First-principles data

B2MnTi2 (P4/mbm, #127) by r2SCAN => D_calc 5.54 g/cm^3, E_coh per atom 5.74 eV per atom, DOS at the Fermi level 0.259 per eV per atom
Hg2SO4 (Pmma) by HSE06 => calculated energy gap 2.7 eV
MgSbTl (P4/nmm, #129) by r²SCAN+rVV10 => mean atomic volume 29 A^3/atom
Au2Zn2Sn (I4/mmm) by r2SCAN => D_calc 11.41 g/cm^3, decomposition energy (negative if stable) 58 meV/atom, E_coh per atom 2.74 eV per atom, DOS at the Fermi level 0.28 per eV per atom
H3HfTi (R3m, #160) by r2SCAN => decomposition energy (negative if stable) 31 meV/atom, DOS at the Fermi level 0.39 per eV per atom
LaTcPO (P4/nmm) by PBEsol => magnetic moment per atom 0.0 μB/atom
Sr2AlSbO6 (Fm-3m) by an optimally tuned hybrid with spin-orbit coupling => calculated energy gap 5.2 eV
LiMg2Al (Fm-3m) by r2SCAN => enthalpy of formation -0.1 eV per atom
Cl4Cs2Sr (I-42d, #122) by r²SCAN+rVV10 => calculated energy gap 5.4 eV
cubic cadmium(II) selenide (F-43m, #216) by r2SCAN => εs 10; vs experimental value: CdSe (P63mc): static permittivity 9.53 (single crystal, 300 K, component for shear acoustic mode)
TlVS3 (Cmc21) by HSE06 with spin-orbit coupling => calculated energy gap 0.2 eV
Li4MgP2 (Pmm2, #25) by r2SCAN => effective hole mass mh* along the direction of smallest mass 0.30 mₑ, highest hole effective mass in any crystal direction 3.89 mₑ, DOS effective mass md* for holes 1.33 mₑ, splitting between the top two valence bands at the VBM 0.10 eV, minimum energy spacing between the highest and second-highest valence bands near the band edge 0.04 eV, splitting between the spin-up and spin-down valence band maxima 0.00 eV
rubidium stannate (Rb2SnO3) (Cmcm, #63) by r2SCAN => magnetic moment per atom 0.0 μB/atom
Cd4ScZr3 (Im-3m, #229) by r2SCAN => largest local moment 0.30 μ_B, spontaneous magnetization 0.06 T, magnitude of the spin polarization at the Fermi level 22 %, energy advantage of parallel spin alignment over the best alternative arrangement 24 meV per magnetic atom
Mg2ScNbO6 (R3) by r²SCAN+rVV10 => mean atomic volume 11 A^3/atom
magnesium germanium nitride (MgGeN2) (I-42d, #122) by r2SCAN => electron density-of-states effective mass 0.25 mₑ, minimum directional electron effective mass 0.24 mₑ, effective electron mass mn* in the direction of largest mass 0.27 mₑ, energy separation to the next conduction band at the CBM 0.74 eV, DOS effective mass md* for holes 1.32 mₑ, effective hole mass mh* along the direction of smallest mass 0.87 mₑ
SrBePF (P4/nmm) by r2SCAN => calculated energy gap 1.7 eV
thallium bismuth disulfide (TlBiS2) (R-3m, #166) by r²SCAN, of the electrons alone, at long wavelengths => n 3.529, birefringence Δn 0.106
PS4SrTl (P2_1/m, #11) by r²SCAN, of the electrons alone, at long wavelengths => birefringence Δn 0.204, n 2.168
BTON (BaTaO2N) (P4mm, #99) by r²SCAN, of the electrons alone, at long wavelengths => n 2.325, birefringence Δn 0.120
BRh4Y (P6/mmm, #191) by r2SCAN => solar absorptivity of a planar surface 35 %, quasi-static Q_LSPR (−ε1/ε2) at 250 nm 0.49, power reflection coefficient at 250 nm 49 %, visible light transmission (VLT) at 10 nm film thickness 18 %
AsHgO3 (R3, #146) by r2SCAN => mean atomic volume 16 A^3/atom
ScGaF6 (R-3) by HSE06 => calculated energy gap 9.2 eV
Al2CuLi (Fm-3m, #225) by r2SCAN => D_calc 3.86 g/cm^3, decomposition energy (negative if stable) 45 meV/atom, E_coh per atom 3.36 eV per atom, DOS at the Fermi level 0.20 per eV per atom
B4BeCo2Fe2 (Immm, #71) by r2SCAN => D_calc 6.38 g/cm^3, E_coh per atom 5.47 eV per atom, DOS at the Fermi level 0.287 per eV per atom
LiGa2 (P63/mmc) by r2SCAN => magnetic moment per atom 0.0 μB/atom
AlNiSi (Pnma, #62) by r2SCAN => spectral width of the hyperbolic region 0.00 eV, chroma C* 3, lightness index L* 79, a* (CIE 1976 L*a*b*) -3, b* 0.00, lowest of the three principal plasma energies 4.81 eV
N2Na2O5 (P1, #1) by r2SCAN => mean atomic volume 13 A^3/atom
Ac2CaO3Te (C2/m, #12) by r2SCAN => r2SCAN high-frequency relative permittivity 4.98
Cu2Si4Y3 (P-62m, #189) by r2SCAN => calculated energy gap 0.0 eV
AlCs2F6Li (P-3m1, #164) by r²SCAN+rVV10 => εs 6
sodamide (NaNH2) (Fddd, #70) by HSE06 => calculated energy gap 3.4 eV